DFT results

Compound, Space group, Method, Remark, Result
triclinic Y6NiBr10, No. 2, r2SCAN+rVV10, -, mean Bader basin volume (Y) 16.3 Å³; mean Bader basin volume (Ni) 32.4 Å³; mean Bader basin volume (Br) 38.0 Å³
rhombohedral La2MgN, No. 160, r2SCAN+rVV10, -, colour CIELAB (L*) 78; colour CIELAB (a*) -2; colour CIELAB (b*) 15; colour CIELAB (C*) 15
orthorhombic CaMgSi2, No. 62, r²SCAN, -, formation energy -0.38 eV per atom
orthorhombic Ba2La2Se5, No. 64, r2SCAN+rVV10, -, shear modulus 25.5 GPa; Young's modulus 65.7 GPa; Poisson ratio 0.29; density 5.79 g/cm³; hydrostatic bulk modulus 52.2 GPa; universal anisotropy index 0.68
orthorhombic Cu4Ge3SiO12, No. 25, r2SCAN+rVV10, -, nearest neighbours (Si–O) 1.62 Å; nearest neighbours (Ge–O) 1.74 Å; nearest neighbours (Cu–O) 1.92 Å
LaZn2Ge, P4/mmm, r²SCAN, -, bulk modulus 62 GPa
cubic Fr2GdAgCl6, No. 225, r2SCAN+SOC, -, "orbital moments (spins along a, Gd) 0.014 μB"
monoclinic Mg3Pd2Ag2, No. 12, r²SCAN, -, unscreened plasma energy of free electrons 7.01 eV; least unscreened plasma energy over polarisations 6.30 eV; plasmonic quality −ε1/ε2 at 633 nm 3.0; sunlight absorbed by an opaque piece 20 %; daylight through a 10 nm film 51 %; width of hyperbolic range 0.00 eV
TiPdGe, P63mc, r²SCAN, -, "electrons per atom (filled shells, Ti 3d) 2.8; band centre from the Fermi level (filled shells, Ti 3d) -1.92 eV; electrons per atom (filled shells, Pd 4d) 9.2; band centre from the Fermi level (filled shells, Pd 4d) -4.15 eV; electrons per atom (filled shells, Ge 4s) 1.4; band centre from the Fermi level (filled shells, Ge 4s) -9.41 eV"
NiPtF2, R-3m, r2SCAN+U+rVV10, elastically unstable, elastic constant (C11) 170 GPa; elastic constant (C12) 78.7 GPa; elastic constant (C13) 11.1 GPa; elastic constant (C33) 41.3 GPa; elastic constant (C44) -2.7 GPa; elastic constant (C14) 0.3 GPa
monoclinic AgC12N2H8Cl, No. 5, HSE06, -, calculated least direct gap 2.64 eV; calculated band gap with spin-orbit coupling 2.57 eV
Ca2B2O5, P21/c, r²SCAN, -, calculated band gap 5.48 eV